First-principles data

Crystal & Case & Functional & Remark & Segregation energy of In from the film's middle, negative if favorable [eV per In] \\
\hline
a free-standing (10-10) film of 6 cation layers cut from wurtzite (P63mc) GaN & 2×1 cell, bare, doped with 1 In for Ga per 33 Å² cell, dopants in the outermost cation layer & r²SCAN+rVV10 & this method missed its lab check & -0.250 \\